- tetragonal Mo$_{4}$TaW$_{2}$ (space group #107), (110) surface plane, 4.5 Å thin film: HSE06 hybrid DFT E$_{vac}$ − E$_{F}$ 4.58 eV